First-principles data

When Na2PtSe2 (Cmc2_1) is calculated with r2SCAN+rVV10, the net moment is 0.00 μB/atom.

When the (101) face of TiV2O7 (C2) is calculated with DFT (r2SCAN), the ionization energy is 8.05 eV.

We ran DFT (r2SCAN) on Ca2PbTiSi2O10 (P-1) and found that its density is 4.68 g/cm³, its energy above competing phases is 18 meV/atom and its cohesive energy is 5.94 eV/atom.

We ran DFT (r2SCAN) on the (001) face of CsLa4Zn2GeAsO5 (P2_1/m) and found that its surface energy is 0.37 J/m2.